We ran SCAN+rVV10 on a film with its surfaces parallel to the (001) planes of Nb2Ta (t ≈ 10 Å, outermost Nb atoms replaced with Ni) (remark: doubtful: the cell isn't fully relaxed) and found that its electronic DOS in a window of about ±0.2 eV centered on the Fermi energy is 1.117 states/eV per atom.
When the (10-10) surface of Ca4Pt3Ag (R-3m) (7.1 Å film) is calculated with vdW-DF2, the vacuum work function is 3.49 eV.
We ran DFT-r2SCAN on the (10-10) surface of Mn2Ge (P-62m) (5.6 Å film) and found that its theoretical E_gap is 0.00 eV.
When the (100) surface of Cr8Co (I4/mmm) (8.4 Å film) is calculated with DFT-PBEsol (remark: doubtful), the magnetic moment per atom is 0.76 Bohr magnetons per atom.
We ran DFT-HSE06 on the AlIn2NP2 (010) surface (Imm2, No. 44) (3.9 Å thin film) and found that its theoretical E_gap is 1.35 eV.
When SnMg4Se3Te2 (Cm, No. 8) is calculated with SevenNet-0 (machine-learned potential), the volume is 24.5 Å^3/atom.
When a neutral Ca vacancy in CaIrNi (C2/m) (36-atom cell, from the pure elements) is calculated with DFT-HSE06 (remark: doubtful: it includes the strain energy of another functional's geometry), the formation energy E_f is 2.44 eV.
We ran DFT-PBEsol on the InCuPt2 (100) surface (I4/mmm, No. 139) (6.0 Å thin film) and found that its vacuum work function is 4.83 eV.
When a neutral Cd vacancy in Li2CdGe (Fm-3m) (32-atom cell) is calculated with DFT-r2SCAN, the electronic DOS in a window of about ±0.4 eV centered on the Fermi energy is 0.301 states/eV per atom.
We ran MACE-MPA-0+D3(BJ) (machine-learned potential) on HfSeHBr (R3m, No. 160) and found that its min. optical phonon freq. at Γ (imag. as negative) is 117.7 1/cm.
We ran DFT-r2SCAN on Al(Ni) in NiTi3 (Imm2, No. 44) (11.1% Al substitution) and found that its lattice constant a is 2.888 Å, its b is 8.928 Å, its unit-cell edge length c is 4.817 Å, its mean dopant–neighbour distance over the 6 closest atoms is 2.647 Å and its relative change in mean atomic volume is 0.976 %.
We ran r2SCAN+D3(BJ) on K(Sr) in ordered Sr0.25Ca0.75O (Pm-3m, No. 221) (1 of 4 replaced) and found that its total magnetization of the cell is 1 Bohr magnetons and its largest local spin magnetic moment μ_spin is 0.149 Bohr magnetons.
We ran OFR2 on a neutral N vacancy (site 5 of 5) in Ga6N5Sb (Pm) (24-atom cell) and found that its electronic DOS in a window of about ±0.4 eV centered on the Fermi energy is 0.094 states/eV per atom.
We ran DFT-r2SCAN on the SnHgNa2Se4 (100) surface (I-4, No. 82) (10.1 Å thin film) and found that its E_surf is 0.23 J/m².
We ran BEEF-vdW on the RhMnTiGe (110) surface (F-43m, No. 216) (6.3 Å thin film) and found that its vacuum work function is 4.58 eV.
We ran vdW-DF3-opt1 on a neutral Zr vacancy in Zr2WMo3 (R-3m) (24-atom cell, from the pure elements) (remark: doubtful: it includes the strain energy of another functional's geometry) and found that its formation energy E_f is 5.75 eV.